formula; space group; functional; remark; result
ordered Cd0.75Zn0.25Te; I-42m; HSE06 + spin-orbit coupling; -; intrinsic electrical conductivity divided by the relaxation time at 900 K 0.00057 ×10¹⁸ per Ω m s
Ga1 Mg1 Tm1; P-62m; r²SCAN + spin-orbit coupling; The undoped crystal's own electrons and holes change the coefficient by 10 μV/K or more up to 10²⁰ per cm³ at 300 K, up to 10²¹ at 600 K and up to 10²¹ at 900 K, and the second set's often at heavier doping and lower temperature too. Those values, of which some even have their sign reversed, hang on the overlap, and on giving electrons and holes the same relaxation time. r2SCAN can close a real gap. In the DFT code and without spin-orbit coupling, HSE06 gives these bands no gap; "intrinsic electrical conductivity divided by the relaxation time at 300 K 66 ×10¹⁸ per Ω m s; intrinsic electrical conductivity divided by the relaxation time at 600 K 67 ×10¹⁸ per Ω m s; intrinsic electrical conductivity divided by the relaxation time at 900 K 70 ×10¹⁸ per Ω m s"